When ordered MnGa0.5Al0.5Ge (P4mm) (-2.4% biaxial strain in the (110) plane) is calculated with DFT-PBEsol, the net magnetic moment μ is 0.5 μB/atom.